Simulation summary

Calculations on Hg2CdTeSe2 [Cmc2_1] with r2SCAN+rVV10 yield a density of 7.20 g/cm³, an energy above competing phases of 44 meV/atom and a cohesive energy of 2.11 eV/atom. Calculations on Zr2CoCuGe2 [P3m1] with r2SCAN+rVV10 yield a density of 7.84 g/cm³, an energy above competing phases of 14 meV/atom, a cohesive energy of 5.54 eV/atom and a states at Fermi level of 0.11 per eV per atom. With r2SCAN, we obtain for the (0 1 0) surface plane of LuNiGa2 [Cmcm] (spin polarization neglected) a work function of 3.23 eV. With G0W0 with spin-orbit coupling, we obtain for K2Sn2S3 [I2_13] a theoretical band gap of 1.90 eV. Calculations on the (1 1 0) surface plane of Nb3Al (triniobium aluminide) [Cmcm] with r2SCAN yield a surface energy of 2.16 J/m². Calculations on orthorhombic strontium stannate [Pnma] with HSE06 (on a learned potential's structures, which DFT didn't relax again where its forces were small, with any size correction from that potential's own relaxations, and in HSE06's lattice) yield a migration barrier for O by vacancies along the easiest path, by HSE06 of 0.68 eV. With r2SCAN, we obtain for the (1 1 0) surface plane of Zr4PdCu3 [Pmm2] a work function of 4.02 eV. Calculations on C at an interstitial site in Ti2GeSi3 [Pmmn] with r2SCAN yield a binding energy of one added C atom of -2.22 eV, a volume that one added C atom takes up of 11.8 Å³ and a change of the cell's net moment with one C atom added of 0.00 μB. Calculations on NaGe2N3 [Cmc2_1] (start: r²SCAN) with G0W0 from r2SCAN yield a least direct gap by G0W0 from r2SCAN of 4.61 eV and an excess of the least direct gap over the band gap by G0W0 from r2SCAN of 0.15 eV. With r2SCAN, we obtain for the (100) surface of Ga8O5(BO4)(BO3)3 [Cm] (remark: may be polar) a surface energy of 0.92 J/m². Calculations on Th2Co2Tl [Cmmm] with r2SCAN+rVV10 yield a formation energy of -0.21 eV per atom. Calculations on Ba3Ti3O8 [C2/m] (element: H) with the filling of voids (a learned potential's choice of filling) yield a H atoms taken up per formula unit of 1. Calculations on the (10-10) surface plane of hafnium indium carbide MAX phase with PBEsol yield a work function of 3.96 eV. With r2SCAN, we obtain for Mg2Zr3Pd3 [P6_3/mcm] a formation energy of -0.56 eV per atom. With the Bethe-Salpeter equation (on r2SCAN's bands), we obtain for Ca2V2O7 (calcium pyrovanadate) [P-1] (gap: G0W0) a binding energy of the lowest singlet exciton by the Bethe-Salpeter equation of 2.017 eV, a height of the first bright exciton above the lowest singlet of 739 meV, a separation of the lowest singlet from the first that isn't dark of 336 meV, a total oscillator strength of the first bright exciton of 0.29 per nm³, a best-polarised oscillator strength of the first bright exciton of 0.9 per nm³ and a height of the lowest singlet exciton above the lowest triplet of 218.2 meV. With r2SCAN, we obtain for Cu24NiSn4W3S32 [I-42m] a formation energy of -0.42 eV per atom.